an orthorhombic CaPdBi(100) slab in Pnma (14.8 Å film) was studied in BEEF-vdW, where its density of states within about 0.2 eV of the Fermi level equals 0.473 states/eV per atom.
InAl3As3Sb in R3m was studied in HSE06, where its calculated widest gap near the Fermi level equals 1.148 eV and its calculated gap between filled and empty levels equals 1.148 eV.
Within r2SCAN+D3(BJ), triclinic SbSe11Cl6 in P1 (close pair) (remark: doubtful: the reference from which the result counts may be unsound) is found to have an interaction energy of the pair (negative for attraction) of -0.206 eV.
a rhombohedral Mg2YPd4Al(10-10) slab in R-3m (5.2 Å film) was studied in r2SCAN, where its mean distance to the nearest neighbour equals 2.602 Å, its distance between the film's outermost nuclei equals 4.568 Å and its shortest distance between two atoms equals 2.474 Å.
Within HSE06, a tetragonal BaIrSnGe(100) slab in P4/nmm (4.2 Å film) is found to have a work function of 4.11 eV.
a rhombohedral MgCd2Hg2Te5(11-20) slab in R3m (6.9 Å film) was studied in PBEsol, where its calculated smallest direct gap equals 1.263 eV.
The point defect V_Pt^0 (next to 6 Cu and 6 Pt) in tetragonal Pt3Cu2 in P4/m (30-atom cell) was studied in r2SCAN, where its density of states within about 0.4 eV of the Fermi level equals 0.843 states/eV per atom.
a monoclinic MoInO4(001) slab in P21/c (7.3 Å film) was studied in r2SCAN, where its calculated band gap equals 1.61 eV.
Within SevenNet-0 (machine-learned potential), the (100) surface of SnPtO4 in Cmmm (9.8 Å film) is found to have a surface energy of 0.88 J/m².
tetragonal CuCo2Te4 in I41/amd was studied in PBEsol, where its density of states within about 0.4 eV of the Fermi level equals 0.424 states/eV per atom.
Within r2SCAN, the point defect In_Sn in hexagonal Mg2CoSn in P63/mmc (1 in 8) is found to have a lattice constant a of 4.407 Å, a lattice constant c of 8.607 Å, a mean distance from the doped site to its 3 nearest neighbours of 2.586 Å and a change in volume per atom of 0.188 %.
Within PET-MAD-S 1.6 (machine-learned potential), triclinic PbSn5SeS5 in P1 is found to have a bulk modulus of 27 GPa.
hexagonal VGe2 (vanadium digermanide) in P6222 was studied in OFR2, where its calculated band gap equals 0.00 eV.
The point defect V_F^0 (site 1 of 2) in CaIrO3-type sodium nickel fluoride (30-atom cell, from the pure elements) was studied in PBEsol (remark: not the ground state), where its formation energy equals 4.29 eV.
The (311) surface of diamond cubic Si in Fd-3m (13.1 Å film, hydrogen-capped) was studied in MACE-MPA-0 (machine-learned potential), where its surface energy relative to the bulk and H2 molecules equals 0.332 J/m².
Within LDA, an orthorhombic Ag3In(100) slab in Pmmn (9.4 Å film) (remark: doubtful: it includes the strain energy of another functional's geometry) is found to have a surface energy of 1.08 J/m².